* NiSi in Pnma, orthorhombic, free-standing 0.77 nm thick (100) film, atomic layers: 12, termination: Si on Ni (both surfaces), as-cut outer layer spacing: 0.87 Å, adsorbate: F (ordered, top surface), coverage: 5.4 atoms/nm², temperature: 300 K, current direction: [010]: PBEsol on rescaled r2SCAN geometries (remark: not checked against measurements) ballistic conductance per width (Fermi level shifted by -0.2 eV) 7.04 G₀/nm, ballistic conductance per width (Fermi level shifted by -0.1 eV) 6.53 G₀/nm, ballistic conductance per width (Fermi level shifted by +0.1 eV) 5.42 G₀/nm, ballistic conductance per width (Fermi level shifted by +0.2 eV) 5.07 G₀/nm
* CuAl2 in I4/mcm, free-standing 0.75 nm thick (101) film, 12 atomic layers, both faces Al-terminated and cut 0.34 Å above the next Cu layer, 300 K, current along [1-1-1]: RPBE on rescaled r2SCAN geometries (remark: not checked against measurements) ballistic conductance per width 6.27 G₀/nm, ballistic conductance per cross-sectional area 0.636 ×10¹⁵ S/m², ratio to the bulk's ballistic conductance per area 0.655, ratio to the bulk's conductivity (at the same constant relaxation time) 0.474